First-principles data

formula, space group, system, functional, remark, result
AcGaN₂, "P3₁21, #152", -, the Wannier-Mott model (on r2SCAN's masses and permittivity), by the Wannier-Mott model, calculated binding energy of the exciton that the optical gap counts 0.09 eV
ordered Sr₀.₅Ca₀.₅In₂As₂, "P-3m1, #164", -, r2SCAN, -, shear modulus 33 GPa; Young's modulus 83 GPa
Ga₃GeMgN₅, "C222₁, #20", temperature: 300, Boltzmann equation in the hybrid HSE06, -, "mean lattice thermal conductivity in HSE06 at 300 K 86.4 W/(m K); lattice thermal conductivity in its worst direction at 300 K by the Boltzmann equation in HSE06 72.73 W/(m K); ratio of the best direction's lattice thermal conductivity to the worst's at 300 K by the Boltzmann equation in HSE06 1.29; mean width of the phonons, as a share of their frequency, at 300 K by the Boltzmann equation in HSE06 0.36 %"
Co₂Ni₁₃, "P-1, #2", -, r2SCAN, -, volume 10.5 Å³/atom